r2SCAN+U shifted to the HSE06 gap gives Fe2P2O7 in P21/c, No. 14 a refractive index (589 nm, 36° from c) of 1.72, a refractive index n at 11° from [100] (λ = 589 nm) of 1.75 and a refractive index for 589 nm light polarised parallel to the b-axis of 1.76. r2SCAN shifted to the HSE06 gap gives La2Si3O9 in C2/m, No. 12 a refractive index (589 nm, 43° from c) of 1.84, a refractive index for 589 nm light polarised parallel to the b-axis of 1.88 and a refractive index n at 22° from [100] (λ = 589 nm) of 1.90. r2SCAN+U shifted to the HSE06 gap gives CsTl2V3F12 in R-3m, No. 166 an index of refraction at 589 nm for light polarized perpendicular to the c-axis of 1.60 and a RI at 589 nm (along c) of 1.65. r2SCAN+U shifted to the HSE06 gap predicts that Fe10OF19 in P1, No. 1 has a refractive index n at 39° from [100] (λ = 589 nm) of 1.60, a refractive index (589 nm, 36° from c) of 1.62 and a 589 nm refractive index along an indicatrix axis inclined at 40° to b of 1.71.